{"formula": "Ta2Zr2C3Si", "sg": "No. 160", "xc": "revPBE", "electronic DOS in a window of about ±0.2 eV centered on the Fermi energy [states/eV per atom]": 0.317}
{"formula": "LaRu2Cd2B", "sg": "No. 123", "xc": "DFT (PBEsol)", "electronic DOS in a window of about ±0.2 eV centered on the Fermi energy [states/eV per atom]": 0.654, "polycrystalline shear modulus in the Voigt-Reuss-Hill approximation [GPa]": 63.52, "E_VRH [GPa]": 164.8, "C11 [GPa]": 271.8, "C12 [GPa]": 64.27, "C13 [GPa]": 91.43}
{"formula": "MnNi2Al", "sg": "Fm-3m", "case": "-3% uniaxial strain along [001]", "xc": "DFT (PBEsol)", "electronic DOS in a window of about ±0.2 eV centered on the Fermi energy [states/eV per atom]": 0.660, "avg. Fermi velocity v_F [10⁵ m/s]": 4.249, "spin polarization P close to the Fermi level [%]": -33.32, "largest atomic spin magnetic moment [Bohr magnetons]": 3.181, "energy relative to the unstrained structure [meV per atom]": 1.607, "stress along the uniaxial loading direction (positive for tension) [GPa]": -1.296}
{"formula": "GeZn2PSb", "sg": "No. 99", "xc": "DFT (PBE)", "electronic DOS in a window of about ±0.2 eV centered on the Fermi energy [states/eV per atom]": 0.328}